Relaxed structures from a DFT study of an ordered alloy with Sc on 1 of 16 Mo sites in Mo (Im-3m); neutral Mo15Sc cell of symmetry Pm-3m, in tension along [100]

They can include metastable forms, forms that only their symmetry keeps from distorting, and reference structures, such as a clean host or a free molecule. Many lattices were held, and may come from another functional.

The crystal with its guest (Mo15Sc), relaxed in r2SCAN with the lattice free:
{"group": "Pm-3m", "cell": {"a": 6.327}, "sites": [["Mo", "1b", 0.5, 0.5, 0.5], ["Mo", "3c", 0, 0.5, 0.5], ["Mo", "3d", 0, 0, 0.5], ["Mo", "8g", 0.2532, 0.2532, 0.2532], ["Sc", "1a", 0, 0, 0]]}

The crystal with its guest (Mo15Sc), relaxed in r2SCAN with its tensile strain held at 1% and its other strains free:
{"group": "P4/mmm", "cell": {"a": 6.311, "c": 6.39}, "sites": [["Mo", "1b", 0, 0, 0.5], ["Mo", "1c", 0.5, 0.5, 0], ["Mo", "1d", 0.5, 0.5, 0.5], ["Mo", "2e", 0, 0.5, 0.5], ["Mo", "2f", 0, 0.5, 0], ["Mo", "8r", 0.2531, 0.2531, 0.2534], ["Sc", "1a", 0, 0, 0]]}

The crystal with its guest (Mo15Sc), relaxed in r2SCAN with its tensile strain held at 2.5% and its other strains free:
{"group": "P4/mmm", "cell": {"a": 6.288, "c": 6.485}, "sites": [["Mo", "1b", 0, 0, 0.5], ["Mo", "1c", 0.5, 0.5, 0], ["Mo", "1d", 0.5, 0.5, 0.5], ["Mo", "2e", 0, 0.5, 0.5], ["Mo", "2f", 0, 0.5, 0], ["Mo", "8r", 0.2531, 0.2531, 0.2538], ["Sc", "1a", 0, 0, 0]]}

The crystal with its guest (Mo15Sc), relaxed in r2SCAN with its tensile strain held at 5% and its other strains free:
{"group": "P4/mmm", "cell": {"a": 6.249, "c": 6.643}, "sites": [["Mo", "1b", 0, 0, 0.5], ["Mo", "1c", 0.5, 0.5, 0], ["Mo", "1d", 0.5, 0.5, 0.5], ["Mo", "2e", 0, 0.5, 0.5], ["Mo", "2f", 0, 0.5, 0], ["Mo", "8r", 0.253, 0.253, 0.2546], ["Sc", "1a", 0, 0, 0]]}

The crystal with its guest (Mo15Sc), relaxed in r2SCAN with its tensile strain held at 7.5% and its other strains free:
{"group": "P4/mmm", "cell": {"a": 6.21, "c": 6.801}, "sites": [["Mo", "1b", 0, 0, 0.5], ["Mo", "1c", 0.5, 0.5, 0], ["Mo", "1d", 0.5, 0.5, 0.5], ["Mo", "2e", 0, 0.5, 0.5], ["Mo", "2f", 0, 0.5, 0], ["Mo", "8r", 0.2529, 0.2529, 0.2555], ["Sc", "1a", 0, 0, 0]]}

The crystal with its guest (Mo15Sc), relaxed in r2SCAN with its tensile strain held at 10% and its other strains free:
{"group": "P4/mmm", "cell": {"a": 6.168, "c": 6.959}, "sites": [["Mo", "1b", 0, 0, 0.5], ["Mo", "1c", 0.5, 0.5, 0], ["Mo", "1d", 0.5, 0.5, 0.5], ["Mo", "2e", 0, 0.5, 0.5], ["Mo", "2f", 0, 0.5, 0], ["Mo", "8r", 0.2527, 0.2527, 0.2564], ["Sc", "1a", 0, 0, 0]]}

The crystal with its guest (Mo15Sc), relaxed in r2SCAN with its tensile strain held at 12.5% and its other strains free:
{"group": "P4/mmm", "cell": {"a": 6.125, "c": 7.117}, "sites": [["Mo", "1b", 0, 0, 0.5], ["Mo", "1c", 0.5, 0.5, 0], ["Mo", "1d", 0.5, 0.5, 0.5], ["Mo", "2e", 0, 0.5, 0.5], ["Mo", "2f", 0, 0.5, 0], ["Mo", "8r", 0.2524, 0.2524, 0.2581], ["Sc", "1a", 0, 0, 0]]}

The crystal with its guest (Mo15Sc), relaxed in r2SCAN with its tensile strain held at 17.5% and its other strains free:
{"group": "P4/mmm", "cell": {"a": 6.02, "c": 7.434}, "sites": [["Mo", "1b", 0, 0, 0.5], ["Mo", "1c", 0.5, 0.5, 0], ["Mo", "1d", 0.5, 0.5, 0.5], ["Mo", "2e", 0, 0.5, 0.5], ["Mo", "2f", 0, 0.5, 0], ["Mo", "8r", 0.2521, 0.2521, 0.2651], ["Sc", "1a", 0, 0, 0]]}

The crystal with its guest (Mo15Sc), relaxed in r2SCAN with its tensile strain held at 16.25% and its other strains free:
{"group": "P4/mmm", "cell": {"a": 6.046, "c": 7.355}, "sites": [["Mo", "1b", 0, 0, 0.5], ["Mo", "1c", 0.5, 0.5, 0], ["Mo", "1d", 0.5, 0.5, 0.5], ["Mo", "2e", 0, 0.5, 0.5], ["Mo", "2f", 0, 0.5, 0], ["Mo", "8r", 0.2519, 0.2519, 0.2637], ["Sc", "1a", 0, 0, 0]]}

The crystal with its guest (Mo15Sc), relaxed in r2SCAN with its tensile strain held at 13.89% and its other strains free:
{"group": "P4/mmm", "cell": {"a": 6.097, "c": 7.205}, "sites": [["Mo", "1b", 0, 0, 0.5], ["Mo", "1c", 0.5, 0.5, 0], ["Mo", "1d", 0.5, 0.5, 0.5], ["Mo", "2e", 0, 0.5, 0.5], ["Mo", "2f", 0, 0.5, 0], ["Mo", "8r", 0.2522, 0.2522, 0.2603], ["Sc", "1a", 0, 0, 0]]}

The crystal with its guest (Mo15Sc), relaxed in r2SCAN with its tensile strain held at 15% and its other strains free:
{"group": "P4/mmm", "cell": {"a": 6.074, "c": 7.276}, "sites": [["Mo", "1b", 0, 0, 0.5], ["Mo", "1c", 0.5, 0.5, 0], ["Mo", "1d", 0.5, 0.5, 0.5], ["Mo", "2e", 0, 0.5, 0.5], ["Mo", "2f", 0, 0.5, 0], ["Mo", "8r", 0.2521, 0.2521, 0.2618], ["Sc", "1a", 0, 0, 0]]}

The crystal with its guest (Mo15Sc), relaxed in PBEsol with the lattice free:
{"group": "Pm-3m", "cell": {"a": 6.282}, "sites": [["Mo", "1b", 0.5, 0.5, 0.5], ["Mo", "3c", 0, 0.5, 0.5], ["Mo", "3d", 0, 0, 0.5], ["Mo", "8g", 0.2528, 0.2528, 0.2528], ["Sc", "1a", 0, 0, 0]]}

The crystal with its guest (Mo15Sc), relaxed in PBEsol with its tensile strain held at 1% and its other strains free:
{"group": "P4/mmm", "cell": {"a": 6.266, "c": 6.344}, "sites": [["Mo", "1b", 0, 0, 0.5], ["Mo", "1c", 0.5, 0.5, 0], ["Mo", "1d", 0.5, 0.5, 0.5], ["Mo", "2e", 0, 0.5, 0.5], ["Mo", "2f", 0, 0.5, 0], ["Mo", "8r", 0.2528, 0.2528, 0.253], ["Sc", "1a", 0, 0, 0]]}

The crystal with its guest (Mo15Sc), relaxed in PBEsol with its tensile strain held at 2.5% and its other strains free:
{"group": "P4/mmm", "cell": {"a": 6.241, "c": 6.439}, "sites": [["Mo", "1b", 0, 0, 0.5], ["Mo", "1c", 0.5, 0.5, 0], ["Mo", "1d", 0.5, 0.5, 0.5], ["Mo", "2e", 0, 0.5, 0.5], ["Mo", "2f", 0, 0.5, 0], ["Mo", "8r", 0.2527, 0.2527, 0.2533], ["Sc", "1a", 0, 0, 0]]}

The crystal with its guest (Mo15Sc), relaxed in PBEsol with its tensile strain held at 5% and its other strains free:
{"group": "P4/mmm", "cell": {"a": 6.204, "c": 6.596}, "sites": [["Mo", "1b", 0, 0, 0.5], ["Mo", "1c", 0.5, 0.5, 0], ["Mo", "1d", 0.5, 0.5, 0.5], ["Mo", "2e", 0, 0.5, 0.5], ["Mo", "2f", 0, 0.5, 0], ["Mo", "8r", 0.2527, 0.2527, 0.254], ["Sc", "1a", 0, 0, 0]]}

The crystal with its guest (Mo15Sc), relaxed in PBEsol with its tensile strain held at 7.5% and its other strains free:
{"group": "P4/mmm", "cell": {"a": 6.163, "c": 6.753}, "sites": [["Mo", "1b", 0, 0, 0.5], ["Mo", "1c", 0.5, 0.5, 0], ["Mo", "1d", 0.5, 0.5, 0.5], ["Mo", "2e", 0, 0.5, 0.5], ["Mo", "2f", 0, 0.5, 0], ["Mo", "8r", 0.2526, 0.2526, 0.2549], ["Sc", "1a", 0, 0, 0]]}

The crystal with its guest (Mo15Sc), relaxed in PBEsol with its tensile strain held at 10% and its other strains free:
{"group": "P4/mmm", "cell": {"a": 6.122, "c": 6.91}, "sites": [["Mo", "1b", 0, 0, 0.5], ["Mo", "1c", 0.5, 0.5, 0], ["Mo", "1d", 0.5, 0.5, 0.5], ["Mo", "2e", 0, 0.5, 0.5], ["Mo", "2f", 0, 0.5, 0], ["Mo", "8r", 0.2525, 0.2525, 0.2559], ["Sc", "1a", 0, 0, 0]]}

The crystal with its guest (Mo15Sc), relaxed in PBEsol with its tensile strain held at 15% and its other strains free:
{"group": "P4/mmm", "cell": {"a": 6.022, "c": 7.224}, "sites": [["Mo", "1b", 0, 0, 0.5], ["Mo", "1c", 0.5, 0.5, 0], ["Mo", "1d", 0.5, 0.5, 0.5], ["Mo", "2e", 0, 0.5, 0.5], ["Mo", "2f", 0, 0.5, 0], ["Mo", "8r", 0.2517, 0.2517, 0.2618], ["Sc", "1a", 0, 0, 0]]}

The crystal with its guest (Mo15Sc), relaxed in PBEsol with its tensile strain held at 12.5% and its other strains free:
{"group": "P4/mmm", "cell": {"a": 6.076, "c": 7.067}, "sites": [["Mo", "1b", 0, 0, 0.5], ["Mo", "1c", 0.5, 0.5, 0], ["Mo", "1d", 0.5, 0.5, 0.5], ["Mo", "2e", 0, 0.5, 0.5], ["Mo", "2f", 0, 0.5, 0], ["Mo", "8r", 0.2521, 0.2521, 0.2585], ["Sc", "1a", 0, 0, 0]]}

The crystal with its guest (Mo15Sc), relaxed in PBEsol with its tensile strain held at 17.5% and its other strains free:
{"group": "P4/mmm", "cell": {"a": 5.962, "c": 7.381}, "sites": [["Mo", "1b", 0, 0, 0.5], ["Mo", "1c", 0.5, 0.5, 0], ["Mo", "1d", 0.5, 0.5, 0.5], ["Mo", "2e", 0, 0.5, 0.5], ["Mo", "2f", 0, 0.5, 0], ["Mo", "8r", 0.2522, 0.2522, 0.2642], ["Sc", "1a", 0, 0, 0]]}

The crystal with its guest (Mo15Sc), relaxed in PBEsol with its tensile strain held at 13.25% and its other strains free:
{"group": "P4/mmm", "cell": {"a": 6.06, "c": 7.114}, "sites": [["Mo", "1b", 0, 0, 0.5], ["Mo", "1c", 0.5, 0.5, 0], ["Mo", "1d", 0.5, 0.5, 0.5], ["Mo", "2e", 0, 0.5, 0.5], ["Mo", "2f", 0, 0.5, 0], ["Mo", "8r", 0.2521, 0.2521, 0.2594], ["Sc", "1a", 0, 0, 0]]}

The crystal with its guest (Mo15Sc), relaxed in RPBE with the lattice free:
{"group": "Pm-3m", "cell": {"a": 6.377}, "sites": [["Mo", "1b", 0.5, 0.5, 0.5], ["Mo", "3c", 0, 0.5, 0.5], ["Mo", "3d", 0, 0, 0.5], ["Mo", "8g", 0.2532, 0.2532, 0.2532], ["Sc", "1a", 0, 0, 0]]}

The crystal with its guest (Mo15Sc), relaxed in RPBE with its tensile strain held at 1% and its other strains free:
{"group": "P4/mmm", "cell": {"a": 6.361, "c": 6.441}, "sites": [["Mo", "1b", 0, 0, 0.5], ["Mo", "1c", 0.5, 0.5, 0], ["Mo", "1d", 0.5, 0.5, 0.5], ["Mo", "2e", 0, 0.5, 0.5], ["Mo", "2f", 0, 0.5, 0], ["Mo", "8r", 0.2532, 0.2532, 0.2534], ["Sc", "1a", 0, 0, 0]]}

The crystal with its guest (Mo15Sc), relaxed in RPBE with its tensile strain held at 2.5% and its other strains free:
{"group": "P4/mmm", "cell": {"a": 6.337, "c": 6.537}, "sites": [["Mo", "1b", 0, 0, 0.5], ["Mo", "1c", 0.5, 0.5, 0], ["Mo", "1d", 0.5, 0.5, 0.5], ["Mo", "2e", 0, 0.5, 0.5], ["Mo", "2f", 0, 0.5, 0], ["Mo", "8r", 0.2531, 0.2531, 0.2538], ["Sc", "1a", 0, 0, 0]]}

The crystal with its guest (Mo15Sc), relaxed in RPBE with its tensile strain held at 5% and its other strains free:
{"group": "P4/mmm", "cell": {"a": 6.299, "c": 6.696}, "sites": [["Mo", "1b", 0, 0, 0.5], ["Mo", "1c", 0.5, 0.5, 0], ["Mo", "1d", 0.5, 0.5, 0.5], ["Mo", "2e", 0, 0.5, 0.5], ["Mo", "2f", 0, 0.5, 0], ["Mo", "8r", 0.253, 0.253, 0.2546], ["Sc", "1a", 0, 0, 0]]}

The crystal with its guest (Mo15Sc), relaxed in RPBE with its tensile strain held at 7.5% and its other strains free:
{"group": "P4/mmm", "cell": {"a": 6.259, "c": 6.856}, "sites": [["Mo", "1b", 0, 0, 0.5], ["Mo", "1c", 0.5, 0.5, 0], ["Mo", "1d", 0.5, 0.5, 0.5], ["Mo", "2e", 0, 0.5, 0.5], ["Mo", "2f", 0, 0.5, 0], ["Mo", "8r", 0.2529, 0.2529, 0.2555], ["Sc", "1a", 0, 0, 0]]}

The crystal with its guest (Mo15Sc), relaxed in RPBE with its tensile strain held at 10% and its other strains free:
{"group": "P4/mmm", "cell": {"a": 6.216, "c": 7.015}, "sites": [["Mo", "1b", 0, 0, 0.5], ["Mo", "1c", 0.5, 0.5, 0], ["Mo", "1d", 0.5, 0.5, 0.5], ["Mo", "2e", 0, 0.5, 0.5], ["Mo", "2f", 0, 0.5, 0], ["Mo", "8r", 0.2528, 0.2528, 0.2566], ["Sc", "1a", 0, 0, 0]]}

The crystal with its guest (Mo15Sc), relaxed in RPBE with its tensile strain held at 15% and its other strains free:
{"group": "P4/mmm", "cell": {"a": 6.116, "c": 7.334}, "sites": [["Mo", "1b", 0, 0, 0.5], ["Mo", "1c", 0.5, 0.5, 0], ["Mo", "1d", 0.5, 0.5, 0.5], ["Mo", "2e", 0, 0.5, 0.5], ["Mo", "2f", 0, 0.5, 0], ["Mo", "8r", 0.2519, 0.2519, 0.2626], ["Sc", "1a", 0, 0, 0]]}

The crystal with its guest (Mo15Sc), relaxed in RPBE with its tensile strain held at 17.5% and its other strains free:
{"group": "P4/mmm", "cell": {"a": 6.061, "c": 7.493}, "sites": [["Mo", "1b", 0, 0, 0.5], ["Mo", "1c", 0.5, 0.5, 0], ["Mo", "1d", 0.5, 0.5, 0.5], ["Mo", "2e", 0, 0.5, 0.5], ["Mo", "2f", 0, 0.5, 0], ["Mo", "8r", 0.2523, 0.2523, 0.2655], ["Sc", "1a", 0, 0, 0]]}

The crystal with its guest (Mo15Sc), relaxed in RPBE with its tensile strain held at 12.5% and its other strains free:
{"group": "P4/mmm", "cell": {"a": 6.17, "c": 7.174}, "sites": [["Mo", "1b", 0, 0, 0.5], ["Mo", "1c", 0.5, 0.5, 0], ["Mo", "1d", 0.5, 0.5, 0.5], ["Mo", "2e", 0, 0.5, 0.5], ["Mo", "2f", 0, 0.5, 0], ["Mo", "8r", 0.2523, 0.2523, 0.2593], ["Sc", "1a", 0, 0, 0]]}

The crystal with its guest (Mo15Sc), relaxed in RPBE with its tensile strain held at 13.25% and its other strains free:
{"group": "P4/mmm", "cell": {"a": 6.154, "c": 7.222}, "sites": [["Mo", "1b", 0, 0, 0.5], ["Mo", "1c", 0.5, 0.5, 0], ["Mo", "1d", 0.5, 0.5, 0.5], ["Mo", "2e", 0, 0.5, 0.5], ["Mo", "2f", 0, 0.5, 0], ["Mo", "8r", 0.2523, 0.2523, 0.2602], ["Sc", "1a", 0, 0, 0]]}
